* V_As near the HfO2/GaAs(001) interface (Ga-terminated GaAs), interface 1 (HfO2 on the upper cation-terminated (001) face of GaAs), 7.6 Å into GaAs, bonded to 4 Ga: TASK (remark: one site in one model; one charge is only metastable; the same calculation in HSE06 missed its lab check) (+3/+2) charge transition level above the VBM of GaAs -0.20 eV, (+3/+1) charge transition level above the VBM of GaAs -0.47 eV, (+2/+1) charge transition level above the VBM of GaAs -0.74 eV
* As vacancy–H complex in the interface region of Al2O3 on the As-terminated (001) surface of GaAs, top interface Al2O3/GaAs(001) with As termination, no. 1, 0.7 Å on the GaAs side: HISS (remark: one site in one model; a metastable level in HSE06; the glass itself may hold the carrier; its depth differs with its charge; the same calculation in HSE06 missed its lab check) (+2/+1) charge transition level above the VBM of GaAs 0.83 eV
* vacant As site close to the coherent, pseudomorphic Al0.25Ga0.75As/GaAs(001) interface, 0.7 Å from interface 1 on the GaAs side, site with 4 Ga neighbors: TASK (remark: one site in one model; a metastable level in HSE06; the same calculation in HSE06 missed its lab check) (+1/0) charge transition level above the VBM of GaAs 0.67 eV, (0/-1) charge transition level above the VBM of GaAs 0.58 eV